DFT results

NiPd2Pt2Fe5 [P4mm] was studied in HSE12, where its density of states within about 0.2 eV of the Fermi level equals 0.379 states/eV per atom, its spin polarisation near the Fermi level equals -48.91 % and its largest spin moment on one atom equals 3.502 μB. Within DFT (LDA), B incorporated on the C sublattice (BC) (site 5 of 6) in TiTa2Si3C6 [P3m1] (1 in every 18 substituted) is found to have a density of states within about 0.4 eV of the Fermi level of 0.323 states/eV per atom. A neutral V vacancy in V2Al [I4/mmm] (27-atom cell) was studied in DFT-r2SCAN, where its mean outward shift of the defect site's first shell of neighbours equals -0.013 Å and its largest shift of a host atom equals 0.188 Å. The (100) surface of SrMg2Zn2 [I4/mmm] (11.0 Å film) was studied in HSEsol (remark: doubtful: it includes the strain energy of another functional's geometry), where its surface energy equals 0.8 J/m2. PdIrSi2(010) surface [P2_1/m] (10.5 Å thin film) was studied in DFT-PBEsol, where its work function equals 4.8 eV. Within DFT-HSE06, P incorporated on the Te sublattice (PTe) in Sn3AsTe2 [P-1] (1 in every 12 substituted) is found to have a density of states within about 0.4 eV of the Fermi level of 0.398 states/eV per atom. Within r2SCAN+SOC, BaCu4P2 [R-3m] is found to have a density of states within about 0.4 eV of the Fermi level of 0.242 states/eV per atom. AcBr2I(110) surface [Cmcm] (8.9 Å thin film) was studied in HISS, where its electron affinity equals 2.8 eV.